{"compound": "clean Y₂O₃(111) surface of the bixbyite phase", "system": "ligand transfer O* + COF2 → O-COF* + F*, which hands F to a top Y atom (originally bonded to 5 O), 1.94 nm² cell", "method": "transition-state theory on RPBE//r²SCAN+rVV10", "remark": "not checked against measurements; a higher saddle may lie on the way; the saddle covers only a later part of the step", "log10 k_ads→TS (s⁻¹) at 150 °C, adsorbed state as reactant": 6.9, "log10 k_ads→TS (s⁻¹) at 250 °C, adsorbed state as reactant": 8.2, "log10 k_ads→TS (s⁻¹) at 350 °C, adsorbed state as reactant": 9.1}
{"compound": "α-cristobalite SiO₂(101) with 4.9 single Si-OH groups per nm²", "system": "reaction O-Mn(EtCp)* + H2O + H2O → O-Mn(OH)* + EtCpH + H2O (co-reactant's ligand exchange; following O-H* + Mn(EtCp)2 → O-Mn(EtCp)* + EtCpH; the grafted Mn is bonded to one O and one OH of the surface), 1.63 nm² cell", "method": "transition-state theory on RPBE//r²SCAN+rVV10", "remark": "r2SCAN+rVV10 missed its lab check on barriers", "log10 k_ads→TS (k in s⁻¹) at 100 °C": 0.6, "log10 k_ads→TS (k in s⁻¹) at 200 °C": 3.0, "log10 k_ads→TS (k in s⁻¹) at 300 °C": 4.6, "log10 k_ads→TS (k in s⁻¹) at 400 °C": 5.7}
{"compound": "bare a-HfO₂", "system": "etch step Br2(g) → Br (on 1 Hf and 1 O) + Br (on 1 Hf) (Br2 breaking its Br-Br bond), 1.19 nm² cell", "method": "transition-state theory on rev-vdW-DF2//r²SCAN+rVV10", "remark": "not checked against measurements; a lower path may exist; one patch of a glass that a learned potential made", "log10 of the rate constant of crossing the barrier in s⁻¹ from the start of the path, 25 °C": 8.4, "log10 of the rate constant of crossing the barrier in s⁻¹ from the start of the path, 250 °C": 10.2, "log10 of the rate constant of crossing the barrier in s⁻¹ from the start of the path, 600 °C": 11.1}
{"compound": "otherwise clean (110)-oriented AlSb surface", "system": "reaction C2H5* + H* → C2H6(g) (recombinative desorption) at two top atoms that face each other across a trough (Al-C2H5 and Sb-H), 1.61 nm² cell", "method": "transition-state theory on HSE06-D3(BJ)//r²SCAN+rVV10", "remark": "r2SCAN+rVV10 missed its lab check on barriers", "base-10 logarithm of the barrier-crossing rate constant in s⁻¹ at 400 °C": 5.6, "base-10 logarithm of the barrier-crossing rate constant in s⁻¹ at 550 °C": 6.8, "base-10 logarithm of the barrier-crossing rate constant in s⁻¹ at 700 °C": 7.7}